Calculated properties

Compound & Space group & System & Theory & Remark & Result & lab value \\
\hline
MoSeTe & R3m & two-dimensional (2D) nanosheet, 1L & PBE+D3(BJ) & doubtful & electron affinity 4.11 eV & - \\
molybdenum diboride (MoB$_{2}$) & - & (11$\bar{2}$0)-cut slab, about 11 Å thick, with tungsten in place of the outermost molybdenum & r2SCAN meta-GGA & - & density of states N(E) averaged over approximately E$_{F}$ ± 0.2 eV 0.447 states/eV per atom & - \\
CdMnSe2 & Cm & neutral H interstitial, 32-atom cell & HSE06 hybrid DFT & - & calculated largest energy gap near the Fermi level 1.778 eV; calculated occupied-unoccupied gap 1.778 eV; total spin moment m$_{s}$ of the cell 1 μ_B; highest spin moment of any atom 4.408 μ_B & - \\
BaSrCu$_{4}$O$_{4}$ & I$\bar{4}$m2 & - & SevenNet-0 (machine-learned potential) & - & ΔH$_{f}$ -1.38 eV per atom & - \\
ordered Ga$_{0.375}$Al$_{0.625}$N & P3m1 & Pb substituting for Ga (site 2 of 3), 16.7% Pb doping & WC & - & calculated largest energy gap near the Fermi level 0.454 eV; calculated occupied-unoccupied gap 0.000 eV & - \\
HfTaN2 & Amm2 & - & DFT (PBEsol) & - & density of states N(E) averaged over approximately E$_{F}$ ± 0.4 eV 0.317 states/eV per atom & - \\
Ni3Al2 & P4/mmm & Cu substituting for Ni (next to 4 Al and 10 Ni), 1 in 24 & DFT (PBEsol) & - & lattice parameter a 2.873 Å; unit-cell parameter c 13.89 Å; average nearest-neighbor distance at the 14-coordinate dopant site 2.608 Å; change in cell volume per atom 0.274 % & - \\
Al$_{2}$AsBi & P3m1 & (11$\bar{2}$0) facet, film 10.7 angstroms in thickness & B3LYP & - & ionization potential (IP) 5.03 eV & - \\
GeBi$_{2}$Sb$_{2}$Te$_{7}$ & P3m1 & - & DFT-LDA & - & calculated occupied-unoccupied gap 0.181 eV; calculated largest energy gap near the Fermi level 0.237 eV & - \\
SnSi$_{2}$Ge$_{3}$ & I$\bar{4}$m2 & - & GFN1-xTB (tight binding) & - & V/N 24.5 Å^3/atom & - \\
Cd$_{2}$ZnSe$_{3}$ & I$\bar{4}$m2 & (100) facet, film 6.4 angstroms in thickness & PBE+D3(BJ) & doubtful: it includes the strain energy of another functional's geometry & surface formation energy 0.55 J/m^2 & - \\
rutile tin(IV) oxide & P4$_{2}$/mnm & neutral O interstitial, (001)-oriented, in-plane biaxial strain of +3%, supercell size 24 atoms & HSE06@PBE & - & calculated largest energy gap near the Fermi level 2.141 eV; calculated occupied-unoccupied gap 2.141 eV & undoped SnO2 (P42/mnm): band gap 3.5 eV (approximate) \\
Hf$_{5}$ZrSi$_{2}$O$_{16}$ & I$\bar{4}$m2 & - & MACE-MPA-0+D3(BJ) (machine-learned potential) & - & K$_{0}$ 244 GPa & - \\
L10 NiFe & P4/mmm & (110) facet, film 7.0 angstroms in thickness & DFT (PBEsol) & - & average nearest-neighbour interatomic distance 2.432 Å; distance between the top and bottom atomic planes of the slab 5.214 Å; minimum nearest-neighbour distance 2.424 Å & - \\
delta-WN & P-6m2 & (11-20) surface, 10.0 Å film & DFT (PBEsol) & - & average nearest-neighbour interatomic distance 2.137 Å; distance between the top and bottom atomic planes of the slab 8.401 Å; minimum nearest-neighbour distance 2.093 Å & - \\
Cd2SSe & P3m1 & neutral Se vacancy (site 2 of 2), 32-atom cell & r2SCAN meta-GGA & - & average displacement of first-nearest-neighbor atoms away from the defect site -0.243 Å; max. displacement of host atoms 0.566 Å & - \\
NbVAs$_{4}$ & Cm & (010) facet, film 10.1 angstroms in thickness & DFT (PBE) & - & vacuum work function 4.48 eV & - \\
ordered GaSe$_{0.5}$S$_{0.5}$ & P3m1 & two-dimensional (2D) nanosheet, 3 ML & PBE+D3(BJ) & - & cleavage energy 0.31 J/m^2 & - \\
titanium monosilicide (TiSi) & Cmmm & Zr substituting for Ti, sublattice concentration 1/16 & DFT (PBE) & doubtful: it includes the strain energy of another functional's geometry & substitution energy E$_{sub}$ 0.09 eV & - \\
epsilon-Ag$_{3}$Sn & Pmmn & (100) facet, film 9.5 angstroms in thickness & vdW-DF-C09 & - & calculated energy gap 0.00 eV & bulk Ag3Sn (Pmmn): band gap 0 eV (a metal, no gap) \\
Zr$_{3}$S$_{4}$Se$_{2}$ & C2/m & two-dimensional (2D) nanosheet, 1L & DFT-LDA & - & cleavage energy 0.26 J/m^2 & - \\
corundum-type dititanium trioxide & R$\bar{3}$c & - & DFT (PBEsol) & - & ΔH$_{f}$ -3.01 eV per atom & formation enthalpy -1518 kJ/mol (298 K) \\
Si$_{2}$CGe & P3m1 & Bi substituting for Ge, sublattice concentration 1/9 & DFT (PBE) & - & density of states N(E) averaged over approximately E$_{F}$ ± 0.4 eV 0.274 states/eV per atom & - \\
NiCu$_{5}$ & P4/mmm & (110) facet, film 7.1 angstroms in thickness & DFT (PBEsol) & doubtful & density of states N(E) averaged over approximately E$_{F}$ ± 0.2 eV 0.512 states/eV per atom & - \\
CsCl & - & (001) film, about 11 Å thick, with Tl for the outermost Cs & rSCAN & - & ionization potential (IP) 6.56 eV & - \\
Zr$_{2}$O$_{2}$STe & P2$_{1}$ & - & DFT (PBE) & doubtful: it includes the strain energy of another functional's geometry & ΔH$_{f}$ -2.19 eV per atom & - \\
Ba3Sr & Fm-3m & - & rSCAN & - & density of states N(E) averaged over approximately E$_{F}$ ± 0.2 eV 1.368 states/eV per atom; mean carrier speed at the Fermi energy 2.766 10⁵ m/s & - \\
Pt$_{2}$Al$_{3}$ & - & (10$\bar{1}$0)-cut slab, approximately 11 Å thick & DFT (PBEsol) & - & lattice parameter a 4.213 Å; b lattice parameter 5.184 Å; average nearest-neighbour interatomic distance 2.481 Å; thickness between the outermost atoms 9.461 Å & - \\
InN & F-43m & - & SevenNet-l3i5+D3(BJ) (machine-learned potential) & - & Voigt–Reuss–Hill shear modulus 45.56 GPa; VRH-averaged elastic modulus E 122.2 GPa; elastic constant C$_{11}$ 161.4 GPa; elastic constant C$_{12}$ 112.2 GPa; elastic constant C$_{44}$ 68.74 GPa; Poisson's ratio ν$_{H}$ in the Hill approximation 0.342 & - \\
TiVW$_{2}$O$_{10}$ & Pmm2 & - & DFT (PBE) & doubtful: the cell and its end members may not have kept one structure & mixing energy relative to TiWO$_{5}$ and VWO$_{5}$ in the Pmm2 structure -3.504 meV atom⁻¹ & - \\
yttrium monoaluminate (YAlO$_{3}$) & R32 & neutral H at an interstitial site, periodic cell with 40 atoms & DFT (PBEsol) & - & max. displacement of host atoms 1.078 Å & - \\
KTiSe$_{2}$ & R3m & - & DFT (PBE) & - & calculated energy gap 0.00 eV & - \\